Simulation summary

Calculations on rhombohedral Na2ScInCl6 (R3) (uniaxially strained by +2.25% along [1-100]) with DFT-PBEsol yield a cell volume per atom of 26.5 Å^3/atom.
With SevenNet-l3i5 (machine-learned potential), we obtain for InAl3As3Sb (Amm2) a lowest optical phonon frequency at Γ (imaginary shown as negative) of 52.43 cm^-1.
Calculations on monoclinic Ag2BiSbO4 (C2) (lattice parameters set to K2BiSbO4 values) with evGW0@PBEsol yield a calculated energy band gap of 2.31 eV.
With DFT (LDA), we obtain for hexagonal RbZnP (P-6m2) a m_h* (harmonic average over directions) of 0.241 m₀, a Hill shear modulus of 29.54 GPa, a Young's modulus (Voigt–Reuss–Hill average) of 72.61 GPa, a stiffness matrix element C11 of 122.9 GPa and a stiffness matrix element C12 of 37.61 GPa.
Calculations on Cu4LiAl (C2/m) (+2% uniaxial strain along [001], other dimensions held) with DFT-r2SCAN yield an average distance from each atom to its closest neighbor of 2.558 Å, a min. Li–1NN distance of 2.567 Å and a maximum distance from Li to its first-shell neighbors of 2.675 Å.
With DFT-r2SCAN, we obtain for Pb2HgSe3 (Immm) a DOS within ~0.2 eV of E_F of 0.083 states/eV per atom.
With DFT-HSE06, we obtain for trigonal Cd3Ga3Si2SbO14 (P321) a calculated minimum direct energy gap of 4.057 eV and a median of the energy distribution of optical transitions of 11.81 eV.
Calculations on hexagonal Li2NbVTe4 (P-6m2) with r2SCAN-L yield a ΔH_f of -0.65 eV/atom.